We ran HSE06 on the (1 0 0) surface of BiBrMnS2 (space group C2/m, #12) (6.2 Å film) (remark: not the ground state) and found that its largest spin moment on one atom is 4.571 μB.
We ran LDA on Al2CaIn2Se4SrTe4 (space group P2, #3) (remark: doubtful: it includes the strain energy of another functional's geometry) and found that its formation energy is -0.93 eV/atom.
We ran r2SCAN on the (10-10) surface of MgNSc2 (space group P63/mmc, #194) (5.5 Å film) and found that its surface energy is 1.36 J/m2.
We ran SG4 on the (11-20) surface of CdIn4SSb4 (space group R3m, #160) (9.1 Å film) (remark: doubtful: it includes the strain energy of another functional's geometry) and found that its surface energy is 0.34 J/m2.